First-principles data

amorphous In-Ga-Zn oxide (In:Ga:Zn = 2:3:1), 12 Zn atoms, defect-free, quenched sample 5
functional: r2SCAN meta-GGA
remark: not checked against measurements; a learned potential made the glass
initial-state ΔBE(Zn 1s), avg. of the 8 atoms bonded to 4 O vs. avg. of all Zn: 0.16 eV
initial-state ΔBE(Zn 1s), avg. of the 4 atoms bonded to 5 O vs. avg. of all Zn: -0.32 eV